DFT results

Formula  System  Theory  Remark  Segregation energy relative to a substitutional site in bulk WSi₂ (negative = favorable segregation) [eV]
WSi₂ (C11b), (112)[11̄0] symmetric tilt GB, Ta on Si site  in the boundary plane on an Si site, 1 solute per 0.82 nm²  DFT-r2SCAN  not checked against measurements; the solute relaxes over 1 Å off that site  -2.39